{"compound": "vacancy-ordered layered perovskite Cs3Bi2Br9", "method": "r²SCAN+rVV10", "bulk modulus divided by modulus of rigidity": 1.91, "longitudinal elastic wave velocity (v_l) [km/s]": 2.36, "speed of sound (transverse waves) [km/s]": 1.31, "Debye velocity [km/s]": 1.46, "Debye temperature θ_D [K]": 129, "minimum lattice thermal conductivity [W/(m K)]": 0.25}
{"compound": "Sr2AuAs2", "space_group": "C2/m", "method": "r²SCAN+rVV10", "remark": "metallic, and in good metals electrons carry most of the heat", "bulk modulus divided by modulus of rigidity": 1.80, "longitudinal elastic wave velocity (v_l) [km/s]": 3.81, "speed of sound (transverse waves) [km/s]": 2.15, "Debye velocity [km/s]": 2.39, "Debye temperature θ_D [K]": 240, "minimum lattice thermal conductivity [W/(m K)]": 0.51}
{"compound": "Ca3PdIn3Ge2", "space_group": "P-62m", "method": "r2SCAN", "plasma frequency ω_p [eV]": 3.26, "square root of the mean-square Fermi velocity [×10⁵ m/s]": 6.14, "figure of merit ρ_0λ [×10⁻¹⁶ Ω m²]": 30.5, "ω_p,min [eV]": 3.19, "highest plasma frequency ω_p in any direction [eV]": 3.42, "product of resistivity and electron mean free path along the most favourable axis [×10⁻¹⁶ Ω m²]": 25.0}
{"compound": "YMo2F11", "space_group": "Ibam", "method": "r²SCAN+U", "electric field gradient V_zz at Y [×10²¹ V/m²]": 4.69, "η_Q(Y)": 0.52, "electric field gradient V_zz at Mo [×10²¹ V/m²]": 13.1, "η_Q(Mo)": 0.83, "magnitude of C_Q(Mo) [MHz]": 6.96, "highest Mo NQR frequency [MHz]": 1.89}
{"compound": "NiFe(PO4)2", "space_group": "P21/m", "method": "r²SCAN+U", "d_NN(P–O) [Å]": 1.51, "d_NN(Ni–O) [Å]": 1.86, "d_NN(Fe–O) [Å]": 1.93}
{"compound": "Ni2Se3", "space_group": "R-3c", "method": "r2SCAN", "density of states at the Fermi energy [per eV per atom]": 0.49}
{"compound": "Hf3Co2IrGa3", "space_group": "P-62m", "method": "r2SCAN", "Hf 5d orbital occupancy per atom": 3.1, "centre of gravity of the occupied Hf 5d states with respect to the Fermi energy [eV]": -2.51, "Co 3d orbital occupancy per atom": 7.8, "centre of gravity of the occupied Co 3d states with respect to the Fermi energy [eV]": -1.93, "Ir 5d orbital occupancy per atom": 8.0, "centre of gravity of the occupied Ir 5d states with respect to the Fermi energy [eV]": -3.22}
{"compound": "V5Pt", "space_group": "C2/m", "method": "r2SCAN", "imaginary part of the interband dielectric function at 0.5 eV": 91, "imaginary part of the interband dielectric function at 0.75 eV": 65, "imaginary part of the interband dielectric function at 1 eV": 55, "imaginary part of the interband dielectric function at 1.25 eV": 49, "imaginary part of the interband dielectric function at 1.5 eV": 42, "imaginary part of the interband dielectric function at 2 eV": 26}